{"compound": "AgGaGeSeS3", "space_group": "P1", "method": "r²SCAN", "lowest zone-centre optic mode frequency (negative when imaginary) [cm-1]": 51.31, "direction-averaged optical dielectric constant": 6.063, "static refractive index n(0) averaged over directions": 2.462}
{"compound": "AgH4MoNSe4", "space_group": "I-4", "method": "PET-OMAD-S+D3(BJ) (machine-learned potential)", "lowest zone-centre optic mode frequency (negative when imaginary) [cm-1]": -210.6}
{"compound": "Cu2MnSnSSe3", "space_group": "Cm", "method": "MACE-MPA-0 (machine-learned potential)", "lowest zone-centre optic mode frequency (negative when imaginary) [cm-1]": 58.98}
{"compound": "MgCrO2", "space_group": "P4/mmm", "method": "SOGGA", "remark": "not the ground state", "lowest zone-centre optic mode frequency (negative when imaginary) [cm-1]": 225.4}
{"compound": "YTiP2", "space_group": "R-3m", "method": "GGA-PBEsol", "lowest zone-centre optic mode frequency (negative when imaginary) [cm-1]": 168.7, "phonon-induced electrical resistivity parallel to the basal plane at 300 K [μΩ-cm]": 30.81, "phonon-limited electrical resistivity ρc at 300 K [μΩ-cm]": 22.91, "electron-phonon interaction constant lambda": 0.381, "mean free path le of conduction electrons at 300 K [nm]": 5.205}
{"compound": "YWN3", "space_group": "R3c", "system": "-3% uniaxial strain along [11-20]", "method": "r²SCAN", "lowest zone-centre optic mode frequency (negative when imaginary) [cm-1]": 104.3, "direction-averaged optical dielectric constant": 10.75, "static refractive index n(0) averaged over directions": 3.279}
{"compound": "LaAgPdIn", "space_group": "R3m", "method": "GGA-PBEsol", "lowest zone-centre optic mode frequency (negative when imaginary) [cm-1]": 47.11, "phonon-induced electrical resistivity parallel to the basal plane at 300 K [μΩ-cm]": 54.24, "phonon-limited electrical resistivity ρc at 300 K [μΩ-cm]": 193.7, "electron-phonon interaction constant lambda": 1.606, "mean free path le of conduction electrons at 300 K [nm]": 2.160}
{"compound": "Ti3LiAl2", "space_group": "Cmmm", "method": "HSE12s", "lowest zone-centre optic mode frequency (negative when imaginary) [cm-1]": 191.3}
{"compound": "K2BaTa2O7", "space_group": "I4/mmm", "method": "GGA-PBEsol", "lowest zone-centre optic mode frequency (negative when imaginary) [cm-1]": 68.72, "direction-averaged optical dielectric constant": 4.286, "static refractive index n(0) averaged over directions": 2.070, "birefringence (ne − no)": -0.162}
{"compound": "Ni3SnN", "space_group": "Pm-3m", "system": "(111) plane strained biaxially by -3%", "method": "HSE", "lowest zone-centre optic mode frequency (negative when imaginary) [cm-1]": 67.28}
{"compound": "Ba3SrNb2O9", "space_group": "P-3m1", "system": "ε_biax = -4.5% in the (10-10) plane, all other strains zero", "method": "HSE", "lowest zone-centre optic mode frequency (negative when imaginary) [cm-1]": -140.9}
{"compound": "MgZnTh2N4", "space_group": "Pmm2", "method": "r²SCAN", "lowest zone-centre optic mode frequency (negative when imaginary) [cm-1]": 69.99}
{"compound": "CuHg2GaSe4", "space_group": "I-4", "system": "+2.25% [110]/[001] shear strain", "method": "r²SCAN", "lowest zone-centre optic mode frequency (negative when imaginary) [cm-1]": 28.66}
{"compound": "Hf2N2S", "space_group": "P6_3/mmc", "method": "GGA-PBEsol", "lowest zone-centre optic mode frequency (negative when imaginary) [cm-1]": 53.45, "average lattice thermal conductivity at 300 K [W m-1 K-1]": 20.87, "phonon thermal conductivity perpendicular to the c-axis at 300 K [W m-1 K-1]": 25.32, "lattice thermal conductivity parallel to c (300 K) [W m-1 K-1]": 11.98, "orientation-averaged phonon thermal conductivity at 300 K for isotopically pure material [W m-1 K-1]": 21.19}
{"compound": "Sn4Se3Te", "space_group": "R-3m", "system": "on the lattice of Pb4Se3Te", "method": "GGA-PBEsol", "lowest zone-centre optic mode frequency (negative when imaginary) [cm-1]": -54.61}
{"compound": "V5Fe", "space_group": "Cmmm", "method": "r²SCAN", "lowest zone-centre optic mode frequency (negative when imaginary) [cm-1]": 158.8}